First-principles data

When the reaction InCl3(g) → InCl2* + Cl* (dissociative adsorption) at the two atoms of one dimer (bare Ge and bare Ge) on otherwise H-covered Ge(001)-2×1 (2.56 nm² cell) is calculated with r2SCAN+rVV10 (remark: not checked against measurements), the reaction energy from separated reactants to product is -2.34 eV.
When the reaction CH3* + H* → CH4(g) (recombinative desorption) at two top atoms that face each other across a trough (Al-CH3 and As-H) on (110) face of AlAs, otherwise bare (1.36 nm² cell) is calculated with r2SCAN+rVV10 (remark: not checked against measurements), the reaction energy ΔE with the products at infinite separation is -0.38 eV, the ΔE_rxn to the adsorbed products, prior to product desorption is -0.58 eV and the energy change on desorption of the product molecule (adsorbed → gas) is 0.20 eV.
When the surface reaction AlH(CH3)2(ads) → AlH(CH3)(ads) + CH3(ads) on Al/Ni-terminated NiAl(110) with preadsorbed Ni at a coverage of 22.4 nm⁻² (0.94 nm² cell) is calculated with r2SCAN+rVV10//rev-vdW-DF2 (remark: this method puts whole depositions too far uphill; the surface itself rearranges; may include the slab's own magnetism; the program warned about an electronic state; the layer rearranges into a higher form than its reference, and a lower one may exist; an adsorbed state may be short-lived; it may split as it lands; the layer rearranges into a lower form than its reference), the ΔE of reaction with adsorbates at infinite separation is -0.19 eV.
We ran rev-vdW-DF2 on the surface reaction H2(ad) → 2 H(ad) on Mo(110) with coadsorbed PF3 (3.6 nm⁻²) (1.12 nm² cell) (remark: not checked against measurements; it may split as it lands) and found that its ΔE of reaction with adsorbates at infinite separation is -0.92 eV.
When the reaction F* + H* → HF (ligand's removal by adsorbed hydrogen; following HF → F* + H*) on bare Ta(110) (1.23 nm² cell) is calculated with RPBE//r2SCAN+rVV10 (remark: not checked against measurements), the reaction energy ΔE_r to the isolated products is 2.39 eV, the surface reaction energy excluding product desorption is 2.34 eV and the energy needed to release the adsorbed product into the gas phase is 0.04 eV.
When the dissociation of adsorbed H2O into adsorbed OH and H on Rh(211) at an EtCp precoverage of 1.7 nm⁻² (1.78 nm² cell) is calculated with rev-vdW-DF2 (remark: not checked against measurements), the ΔE of reaction with adsorbates at infinite separation is -0.47 eV.
When the elementary step Al(CH3CH(CH2)CH3)(CH2CHCH2)* → CH3CH(CH2)CH3* + Al(CH2CHCH2)* on Ni2Al3(10-11) with Al termination is calculated with optB88-vdW//rev-vdW-DF2 (remark: this method puts whole depositions too far uphill), the ΔE of reaction with adsorbates at infinite separation is -0.22 eV.
We ran RPBE//rev-vdW-DF2 on the reaction Zr(C2H4)CpCl2* → ZrCpCl2* + C2H4* on Al-terminated D023-ZrAl3(110) (remark: this method puts whole depositions too far uphill) and found that its ΔE of reaction with adsorbates at infinite separation is -0.68 eV.
When the reaction Hf(NH2)Br4* → Hf(HBr)(NH)Br3* on Hf/N-terminated HfN(100) is calculated with RPBE//rev-vdW-DF2 (remark: this method puts whole depositions too far uphill), the ΔE of reaction with adsorbates at infinite separation is 1.67 eV.
We ran RPBE//rev-vdW-DF2 on the reaction RuCl2(CO)3* + H* → RuCl(CO)3* + HCl* on the Al/Ru-terminated RuAl(110) surface (remark: this method puts whole depositions too far uphill) and found that its ΔE of reaction with adsorbates at infinite separation is 0.97 eV.
We ran rev-vdW-DF2 on the reaction SiF3CH3* → CH3* + SiF3* on Mo/Si-terminated tetragonal MoSi2(110) (remark: not checked against measurements) and found that its ΔE of reaction with adsorbates at infinite separation is -0.22 eV.
We ran RPBE//rev-vdW-DF2 on the surface reaction O3_ads → O2_ads + O_ads on Ir(111) with 7.8 × 10¹⁴ cm⁻² of preadsorbed CO (1.03 nm² cell) (remark: not checked against measurements; the layer rearranges into a higher form than its reference, and a lower one may exist; an adsorbed state may be short-lived; it may split as it lands) and found that its ΔE of reaction with adsorbates at infinite separation is -1.90 eV.
When the cleavage of AlHI* into AlI* and H* on Al/Cu-terminated η2-CuAl(001) (setting with b shortest and a longest) is calculated with rev-vdW-DF2 (remark: this method puts whole depositions too far uphill), the ΔE of reaction with adsorbates at infinite separation is 0.15 eV.
When the reaction CH3C(O)CHC(CH2)O* → CH2C(O)CHC(CH2)O* + H* on Sc/Si-terminated ScSi(010) (axes c < a < b) is calculated with rev-vdW-DF2 (remark: not checked against measurements), the ΔE of reaction with adsorbates at infinite separation is -0.09 eV.
When the ligand transfer F* + Zn(CH3)2 → CH3* + ZnF(CH3), which hands CH3 to a top In atom (originally bonded to 3 O and 3 F) on fluorinated bixbyite In2O3(111), with 3.4 F per nm² (1.78 nm² cell) is calculated with rev-vdW-DF2//r2SCAN+rVV10 (remark: not checked against measurements), the reaction energy ΔE = E(separated products) − E(separated reactants) is 0.76 eV, the reaction energy to the adsorbed products, referenced to the separated reactants, excluding desorption is -0.44 eV and the energy of the desorbed gaseous product relative to its adsorbed state is 1.20 eV.
We ran r2SCAN+rVV10//rev-vdW-DF2 on the elementary step CCCHC(CF2)O* → CCCHC(CF)O* + F* on the Al/Cu-terminated θ-CuAl2(101) surface (remark: not checked against measurements) and found that its ΔE of reaction with adsorbates at infinite separation is -1.96 eV.
When the etch step (*Ge)(*Si)(*SiH)GeH + H2O2(g) → (*Ge)(*SiH)GeH(OH) + *Si(OH) (H2O2 breaking the Ge-Si back bond) on Si0.5Ge0.5(100)-(2×1):H (one H per dimer atom) (at the Ge that starts bonded to H at 1.54, Si at 2.40, Si at 2.46 and Ge at 2.44 Å, whose 2.40 Å bond breaks, 1.22 nm² cell) is calculated with HSE06-D3(BJ)//r2SCAN+rVV10 (remark: not checked against measurements; one random arrangement of the alloy), the product energy relative to the separated reactants is -3.37 eV.
We ran RPBE//rev-vdW-DF2 on the reaction Zr(N(CH3)2)3(Cp)* → Zr(cyclo[CCHCHCHCH])(N(CH3)2)3* + H* on Si-terminated ZrSi2(021) (axes c < a < b) (remark: this method puts whole depositions too far uphill) and found that its ΔE of reaction with adsorbates at infinite separation is -0.36 eV.
When the etch step (*O)2(*S)SiF + HF(g) + NH3(g) → (*O)2SiF2 + *SH + NH3(g) (HF breaking the Si-S back bond, with NH3 as the proton's relay; S in place of one of the site's O neighbours) on α-cristobalite SiO2(101) with 4.9 single silanols per nm² (1.63 nm² cell) is calculated with rev-vdW-DF2//r2SCAN+rVV10 (remark: not checked against measurements), the reaction energy ΔE_r (free reactants → free products) is 0.07 eV, the rxn energy (sep. reactants → sep. products, best site found) is 0.02 eV, the E(adsorbed products) − E(separated reactants) is -0.70 eV and the energy required to desorb the volatile reaction product is 0.77 eV.
We ran optB88-vdW//rev-vdW-DF2 on the reaction CH2CH* → C2H2* + H* on Co/Si-terminated CoSi2(110) (remark: not checked against measurements) and found that its ΔE of reaction with adsorbates at infinite separation is 0.18 eV.
We ran HSE06-D3(BJ)//r2SCAN+rVV10 on the etch step *Al + *OH + HBr(g) → *Al-Br + H2O(g) (HBr turning OH into H2O) on Al2O3(0001) (α phase) with a hydroxylated surface of 5.1 terminal and 5.1 bridging OH per square nanometre (1.37 nm² cell) (remark: not checked against measurements) and found that its rxn energy (sep. reactants → sep. products, best site found) is -0.50 eV.
We ran r2SCAN+rVV10 on the ligand transfer Cl* + HCOOH → HCOO* + HCl, which hands HCOO to a top Hf atom (originally bonded to 4 O and 3 Cl) on chlorinated monoclinic HfO2(-111), with 9.2 Cl per nm² (1.31 nm² cell) (remark: not checked against measurements; includes the strain of a crowded layer) and found that its overall reaction energy for the lowest-energy surface structure found, separated reactants to separated products is -0.47 eV.
When the reaction H2* → 2 H* on Al-terminated Al3Ti(110) precovered with 8.6 CH3 per nm² (1.4 nm² cell) is calculated with r2SCAN+rVV10//rev-vdW-DF2 (remark: not checked against measurements; the surface itself rearranges; the layer rearranges into a lower form than its reference; the layer has a lower arrangement that the search missed; the layer is metastable), the ΔE of reaction with adsorbates at infinite separation is -0.69 eV.
When the reaction Ti(CH3CH(CH3)O)4* → Ti(CH3CH(CH3)O)3(CH3C(CH3)O)* + H* on Si/Ti-terminated C54-TiSi2(131) (axes a < b < c) is calculated with RPBE//rev-vdW-DF2 (remark: this method puts whole depositions too far uphill), the ΔE of reaction with adsorbates at infinite separation is 0.86 eV.
We ran r2SCAN+rVV10//rev-vdW-DF2 on the reaction SiHF* → SiF* + H* on Ni/Si-terminated NiSi(010) (axes b < a < c) (remark: not checked against measurements) and found that its ΔE of reaction with adsorbates at infinite separation is -0.27 eV.
We ran RPBE//rev-vdW-DF2 on the elementary step Ta(CH3OH)(CH3O)4(NH)(ad) → Ta(CH3O)4(NH)(ad) + CH3OH(ad) on ε-TaN(10-11) terminated by N atoms (remark: this method puts whole depositions too far uphill) and found that its ΔE of reaction with adsorbates at infinite separation is -1.32 eV.
We ran RPBE//r2SCAN+rVV10 on the ligand transfer F* + SiHCl(CH3)2 → H* + SiFCl(CH3)2, which hands H to a top Li atom (originally bonded to 5 F) on LiF(100) (1.18 nm² cell) (remark: not checked against measurements; a surface atom is also pulled from its site; the product has a lower form) and found that its reaction energy ΔE = E(separated products) − E(separated reactants) is 2.70 eV and its energy of the desorbed gaseous product relative to its adsorbed state is -0.09 eV.
We ran RPBE//r2SCAN+rVV10 on the reaction SbH3(g) → SbH2* + H* (dissociative adsorption) at two neighbouring atoms of a step's edge (bare Si and bare Si) on otherwise H-covered Si(001)-2×1 with unrebonded SB steps (4.73 nm² cell) (remark: not checked against measurements) and found that its reaction energy from separated reactants to product is -2.01 eV.
We ran RPBE//rev-vdW-DF2 on SiH3Cl(ads) → SiH3(ads) + Cl(ads) on NiSi2(111) (Si termination, Ni precoverage 15.6 nm⁻²) (1.15 nm² cell) (remark: not checked against measurements) and found that its ΔE of reaction with adsorbates at infinite separation is -0.17 eV.
When the reaction N-SiHCl2* + NH2 → N-SiCl2(NH2)* + H (ligand's substitution by a radical; following N-H* + SiHCl3 → N-SiHCl2* + HCl; the grafted Si is bonded to one NH of the surface) on β-Si3N4(0001) terminated with 6.0 NH2 and 6.0 NH groups per nm² (1.50 nm² cell) is calculated with rev-vdW-DF2//r2SCAN+rVV10 (remark: not checked against measurements), the net reaction energy including product desorption, from separated reactants to separated products is -0.74 eV.
We ran rev-vdW-DF2 on the reaction Ni(tmeda)Cl2* + O* → Ni(CH3N(CH3)CH2CHN(CH3)CH3)Cl2* + OH* on Ni(111) (tmeda: tetramethylethylenediamine) (remark: this method puts whole depositions too far uphill) and found that its ΔE of reaction with adsorbates at infinite separation is -0.56 eV.
We ran RPBE//rev-vdW-DF2 on CH3CH2I(ads) → CH3CHI(ads) + H(ads) on Ru(0001) with 1.3 nm⁻² of preadsorbed hexafluoroacetylacetonate (1.59 nm² cell, hfac: hexafluoroacetylacetonate) (remark: not checked against measurements) and found that its ΔE of reaction with adsorbates at infinite separation is 0.25 eV.